When CsTlO2 (cesium thallium oxide) (R-3m) is calculated with r2SCAN meta-GGA, the ΔHf is -1.05 eV per atom.

We ran r2SCAN meta-GGA on Y2ScSi2 (yttrium scandium silicide) (P4/mbm) and found that its ΔHf is -0.83 eV per atom.

We ran r²SCAN+rVV10 on ReI2Cl2 (Fdd2) and found that its ΔHf is -0.41 eV per atom.

When Sr2Ga2B2O5(BO3)2 (P-1) is calculated with r2SCAN meta-GGA, the ΔHf is -2.66 eV per atom.

When La6GaBr7 (lanthanum gallium bromide) (Fm-3m) is calculated with r²SCAN+U, the ΔHf is -1.65 eV per atom.

When TiBeC (I41md) is calculated with r2SCAN meta-GGA, the ΔHf is -0.67 eV per atom.

When K2TiTeO6 (P4mm) is calculated with HSE06 hybrid DFT, the ΔHf is -1.89 eV per atom.

We ran r²SCAN+rVV10 on Mg2Br3Cl (R-3m) (no spin) and found that its ΔHf is -1.84 eV per atom.

We ran r²SCAN+U on SrMn4O5 (strontium manganese oxide) (C2) and found that its ΔHf is -2.13 eV per atom.

We ran vdW-DF3-opt2 on TlOCl (Pmmn) and found that its ΔHf is -0.81 eV per atom.

We ran r²SCAN+rVV10 on Tm2Ti2O5Te2 (I4/mmm) and found that its ΔHf is -2.97 eV per atom.

When Ba2Ge (barium germanide) (Fm-3m) is calculated with GGA-PBE, the ΔHf is -0.47 eV per atom.

When Ag3VS4 (silver vanadium sulfide) (P-43m) is calculated with r²SCAN+rVV10, the ΔHf is -0.41 eV per atom.

When CsTiF5 (cesium titanium fluoride) (C2/m) is calculated with r2SCAN meta-GGA, the ΔHf is -3.56 eV per atom.

When Sb3As (R3) is calculated with r²SCAN+rVV10, the ΔHf is 0.07 eV per atom.

We ran r²SCAN+rVV10 on Mn2IBr2F (Cm) and found that its ΔHf is -1.43 eV per atom.

When AgHgSbSe2S (Cmc21) is calculated with r²SCAN+rVV10, the ΔHf is -0.18 eV per atom.

Experimentally, WO2 (P21/c) has a formation enthalpy of -570 kJ/mol (298 K). We ran r2SCAN meta-GGA on monoclinic WO2 and found that its ΔHf is -2.10 eV per atom.

We ran r²SCAN+rVV10 on Rb3PSe4 (I-43m) and found that its ΔHf is -1.00 eV per atom.

When Tl8Co3Cl14 (thallium cobalt chloride) (C2) is calculated with r²SCAN+U+rVV10, the ΔHf is -1.09 eV per atom.

We ran r2SCAN meta-GGA on RbPuO3 (I4/mcm) and found that its ΔHf is -2.77 eV per atom.

We ran GGA-PBE on TbMg9 (R-3m) and found that its ΔHf is -0.01 eV per atom.

We ran r²SCAN+rVV10 on HgBeCrF4 (mercury beryllium chromium fluoride) (P42/mmc) and found that its ΔHf is -2.58 eV per atom.

When KGeOsO5 (C2/c) is calculated with r2SCAN meta-GGA, the ΔHf is -1.52 eV per atom.

When CsIF6 (Fm-3m) is calculated with r2SCAN meta-GGA, the ΔHf is -2.01 eV per atom.

We ran r2SCAN meta-GGA on K2IrH6 (potassium iridium hydride) (Fm-3m) and found that its ΔHf is -0.23 eV per atom.

We ran r2SCAN meta-GGA on LiFe6PdN2 (lithium iron palladium nitride) (P4/mmm) and found that its ΔHf is -0.17 eV per atom.

We ran r2SCAN meta-GGA on the Gd-Pd-Sn compound Gd2Pd2Sn (P4/mbm) and found that its ΔHf is -0.92 eV per atom.

When the Y-Co-Ni compound YCo4Ni (P-6m2) is calculated with r2SCAN meta-GGA, the ΔHf is -0.10 eV per atom.

When Tl3Bi2Mn2Cl13 (thallium bismuth manganese chloride) (P1) is calculated with r2SCAN meta-GGA, the ΔHf is -1.30 eV per atom.

We ran r2SCAN meta-GGA on LiZrSn (P63/mmc) (no spin) and found that its ΔHf is -0.46 eV per atom.

When Na2TlLuO4 (sodium thallium lutetium oxide) (P2/m) is calculated with r2SCAN meta-GGA, the ΔHf is -2.12 eV per atom.